Task: estimate the transition-state theory on r2SCAN+rVV10 (no better than guessing on published processes) result for the initial uptake of HfCl4 after the inhibitor bis(dimethylamino)dimethylsilane (100 Pa; a full layer wherever it stays) on bare Cu(111) versus amorphous SiO2 with 4.1 OH per nm² (precursor at 10 Pa) (remark: this method missed its lab check on sticking probabilities; first steps on ideal surfaces, not a film's selectivity; one patch of a glass that a learned potential made; the limits are for a further step that takes 1 s or no time; the slab has a lower form; this approach missed its lab check on selectivity; uptake on SiO2 is rough).
Answer: lower bound on the base-10 logarithm of the uptake rate on Cu(111) relative to SiO2 at 150 °C -3.0, lower bound on the base-10 logarithm of the uptake rate on Cu(111) relative to SiO2 at 250 °C -5.3, lower bound on the base-10 logarithm of the uptake rate on Cu(111) relative to SiO2 at 350 °C -6.5, upper bound for the uptake rate on Cu(111) relative to that on SiO2, as log10, at 150 °C 0.0, upper bound for the uptake rate on Cu(111) relative to that on SiO2, as log10, at 250 °C 0.2 and upper bound for the uptake rate on Cu(111) relative to that on SiO2, as log10, at 350 °C 0.7